antiperovskite Sr3SbN in Pm-3m
functional: HSE
magnetization M: 0.00 μB/atom

YMg3N3 in No. 194
functional: r²SCAN
magnetization M: 0.00 μB/atom

Mn2PtBe3 in No. 194
functional: GGA-PBE
magnetization M: 0.00 μB/atom

RbNaO in P4/nmm
functional: GGA-PBE
magnetization M: 0.00 μB/atom

NaVBr3 in No. 63
functional: r²SCAN+rVV10
magnetization M: 0.00 μB/atom

Cr4Sb3AsO16 in No. 71
functional: r²SCAN+U
magnetization M: 0.00 μB/atom

Mg4MoO3N2 in No. 194
functional: r²SCAN
magnetization M: 0.00 μB/atom

CsCeCuSe3 in Cmcm
functional: r²SCAN
magnetization M: 0.00 μB/atom